DFT results

compound	space group	case	theory	remark	substitution energy [eV]
In4NP3	Amm2, #38	Ge_In defect (next to 4 P), 1/16 substitution	r²SCAN+D3(BJ)	doubtful: it includes the strain energy of another functional's geometry	-0.17
Mo3B2	P4/mbm, #127	Sc_Mo defect (6-fold site), 1/18 substitution	GGA-PBEsol	-	-0.62
In2Si2O7	Fd-3m	Co substituting for In, 1 in 8	r²SCAN	-	2.24
FeZrBa2O6	Fm-3m, #225	La_Ba defect, 1/6 substitution	r²SCAN	doubtful: it includes the strain energy of another functional's geometry	-2.23